Crystal, Symmetry, System, Theory, Remark, Result
Sr2Ni4Ga3Sn, C222, "Pb at the Ga position (4-fold site), on 1 of 9 sublattice sites", PBEsol, -, lattice constant a 6.089 Å; lattice constant b 6.141 Å; lattice constant c 9.788 Å; mean distance from the doped site to its 4 nearest neighbours 2.672 Å; change in volume per atom 2.030 %
TlCl (001) surface, Fm-3m, t_film = 19.0 Å, LAK, -, electron affinity 2.60 eV
W6CoRh5, P1, -, MACE-MPA-0 (machine-learned potential), -, volume 14.6 Å³/atom
Cr, Pm-3n, -, HSE06, -, density of states within about 0.4 eV of the Fermi level 0.403 states/eV per atom
Nb2Ru, P-3m1, "(11-20) surface, 6.7 Å film", MS-PBEl, doubtful: it includes the strain energy of another functional's geometry, surface energy 2.56 J/m2
Sr2Au4CuSi3, P-4m2, "neutral vacant Au site (site 2 of 3), 30-atom cell, chemical potentials of the pure elements", r2SCAN, -, formation energy 1.18 eV
BaFeCuGa5, C2/m, -, MGGAC, -, magnetic moment 0.25 μB/atom
Ca2PbBr6 (10-11) surface, P-31m, t_film = 9.0 Å, PBEsol+D3, -, electron affinity 3.41 eV
low-temperature monoclinic BiPO4, -, "Mo at the P position, on 1 of 4 sublattice sites", HSE06, doubtful: the cell isn't fully relaxed, substitution energy 2.70 eV
BSe, -, "neutral vacant Se site in a sheet, supercell of 36 atoms", HSE06, -, electron affinity 3.73 eV
NbMo2Pt2Si6, Cm, -, optB88-vdW, doubtful: it includes the strain energy of another functional's geometry, formation energy -0.25 eV/atom
In3GaAl2P6, Pm, "neutral Ga on the In site (site 2 of 3), 24-atom cell, chemical potentials of the pure elements", HSE06, doubtful: it includes the strain energy of another functional's geometry, formation energy -0.34 eV
BaMnAs2O8, C2/m, "neutral interstitial H, supercell of 36 atoms", r2SCAN, not the ground state, calculated gap between filled and empty levels 0.582 eV
Ba6PtS5, C2/m, -, r2SCAN, -, volume 33.1 Å³/atom
Ba2Cu3AuP8, C2, -, r2SCAN-L, doubtful: it includes the strain energy of another functional's geometry, formation energy -0.41 eV/atom
LuHOSe (010) surface, P21/m, t_film = 7.8 Å, MACE-MPA-0+D3(BJ) (machine-learned potential), -, surface energy 0.91 J/m2
MgTi3C, Pm-3m, "Sn substituting for Mg, 1 in 8", SG4, -, density of states within about 0.4 eV of the Fermi level 0.649 states/eV per atom
Sb2Te5, C2/m, "two-dimensional (2D) nanosheet, number of layers: 2", MACE-MPA-0+D3(BJ) (machine-learned potential), -, cleavage energy 0.53 J/m2
Cu7Zn2, -, "(10-10) film, about 12 Å thick", PBEsol, -, density of states within about 0.2 eV of the Fermi level 0.361 states/eV per atom
SrRu4Sb12, Im-3, "Ge at the Sb position, on 1 of 24 sublattice sites", r2SCAN, -, lattice constant a 9.347 Å; mean distance from the doped site to its 4 nearest neighbours 2.728 Å; change in volume per atom -0.296 %
Y2PdGa2, C2/m, -, r2SCAN, -, lattice constant a 10.62 Å; lattice constant b 4.315 Å; lattice constant c 10.53 Å; density 6.561 g/cm³; mean distance to the nearest neighbour 2.757 Å; β of the conventional cell 117.3 °
CaPb3, Pm-3m, "neutral vacant Ca site, supercell of 32 atoms", PBEsol, doubtful, density of states within about 0.4 eV of the Fermi level 0.519 states/eV per atom
Sc5Cu4Al (101) surface, P4/mmm, t_film = 12.6 Å, r2SCAN+D3(BJ)-ATM, doubtful, density of states within about 0.2 eV of the Fermi level 0.720 states/eV per atom
Cu2GeSeTe2 (100) surface, Imm2, t_film = 4.2 Å, HSE06, -, ionization potential 5.28 eV